DFT results

AM05 gives Pt5ZnAl2 (space group Cmmm) a DOS within ~0.2 eV of E$_F$ of 0.165 states/eV per atom. GW (G₀W₀@r2SCAN) gives B$_2$GeMgO$_6$ (space group R$\bar{3}$) (+4.5% shear strain between [1-100] and [0001]) a calculated band gap of 7.61 eV. LDA predicts that Co$_5$Ir (space group P$\bar{6}$2m) has a DOS within ~0.2 eV of E$_F$ of 1.456 states/eV per atom, an electron spin polarization in an energy window around E$_F$ of 14.84 %, a highest spin magnetic moment among all atomic sites of 1.451 Bohr magnetons, a magnetocrystalline anisotropy K per atom (K > 0 for an easy axis) of -0.053 meV/atom, a magnetocrystalline anisotropy constant K (K > 0 for an easy axis) of -0.791 MJ/m³ and a M$_{orb}$ for the most magnetic atomic species of 0.074 Bohr magnetons. r²SCAN predicts that PdSb$_3$Sc$_2$ (space group P$\bar{4}$m2) has a density ρ of 6.822 g/cc, an average nearest-neighbour interatomic distance of 2.922 Å, a cell parameter a of 3.925 Å, a lattice parameter c of 8.874 Å and a mean bond length between the Sc site and its 9 nearest neighbours of 3.024 Å. GAM gives Co$_3$TiW (space group Cc) a calculated band gap of 0.00 eV. HSE06 predicts that Nb$_8$Rh (space group Fmmm) has a mean atomic volume of 17.2 Å³ per atom. SevenNet-l3i5 (machine-learned potential) predicts that Ir$_4$Li$_3$MgZn$_4$ (space group Cm) has a lowest optical-branch frequency at the BZ center (negative for an imaginary mode) of -84.10 cm-1. HSE06 gives high-pressure clinoenstatite (MgSiO3) (space group C2/c) (+5.4% shear strain between [001] and [010]) a calculated band gap of 6.63 eV. In the lab, unstrained MgSiO3 (enstatite, Pbca) shows a band gap of 8.8 eV (300 K, normal-incidence specular reflectance). rev-vdW-DF2 gives Au$_2$BaF$_{12}$ (space group P$\bar{4}$m2) (remark: doubtful) an electron effective mass m* of 1.63 m0. HSE06 gives cesium tetrachloromanganate(II) (space group I4/mmm) (remark: not the ground state) a compression modulus of 18 GPa. r²SCAN predicts that CoLa$_2$O$_4$ (space group Cmce) (spins alternating (001) planes) (remark: doubtful: it includes the strain energy of another functional's geometry) has an E − E(FM start) of -36.64 meV per Co atom. AM05 gives Ba2ScBiN6 (space group P4/mmm) (+2.4% uniaxial strain along [110], other dimensions held) a calculated band gap of 0.00 eV. r²SCAN predicts that Mg$_4$SeTe$_4$Zn (space group Cm) (+0.75% biaxial strain in the (001) plane) (remark: doubtful) has a harmonic mean of the directional hole effective masses of 0.447 m0. HSE06 gives C$_3$Ge$_4$Si$_5$ (space group Pm) (at 12 GPa) a calculated band gap of 0.00 eV. r²SCAN gives As$_3$GaIn$_3$Sb (space group P4/mmm) a mean atomic volume of 23.6 Å³ per atom. r²SCAN gives NaLaNiCuAs2 (space group P-6m2) (-1.6% biaxial strain in the (0001) plane) a strain along the (0001) plane normal of 1.372 %. SevenNet-l3i5 (machine-learned potential) predicts that LiO$_3$Ru (space group R$\bar{3}$) has an E$_{form}$ of -1.24 eV per atom. GGA-PBEsol gives SbScY (space group I4/mmm) a calculated band gap of 0.00 eV. rVV10 predicts that CaBi4O6Br2 (space group I4/mmm) has a DOS within ~0.4 eV of E$_F$ of 0.202 states/eV per atom, an arithmetic mean of the Voigt and Reuss shear moduli of 27.82 GPa, a Hill-averaged Young's modulus of 69.83 GPa, a C$_{11}$ of 123.1 GPa, a C$_{12}$ of 69.43 GPa and a C$_{13}$ of 24.67 GPa. GGA-PBEsol predicts that AgAuBr$_2$CuI$_2$ (space group Aem2) has a mean atomic volume of 29.5 Å³ per atom. r²SCAN gives Au$_6$In$_2$Ni (space group C2/m) a mean bond length between the Ni site and its 12 nearest neighbours of 2.873 Å. r²SCAN predicts that BaKSb (space group P$\bar{6}$2m) has a C$_{13}$ of 14.05 GPa, a C$_{33}$ of 46.06 GPa, a C$_{44}$ of 14.56 GPa, a Hill-averaged Poisson ratio of 0.260, a polycrystalline P-wave velocity of 3.228 km/s and a transverse wave speed c$_T$ in a polycrystalline solid of 1.838 km/s. r²SCAN gives AgAl$_5$Ti$_4$ (space group P4/mmm) (+2.4% uniaxial strain along [001]) a R(589 nm) of 51.27 %, a n(589 nm) of 3.100, a k (589 nm) of 2.939, a n(193 nm) of 1.417 and a k (193 nm) of 2.618. PET-OMat-S (machine-learned potential) predicts that CoGeW (space group Pnma) (remark: without LO-TO splitting) has a highest Γ-point phonon frequency of 313 cm-1.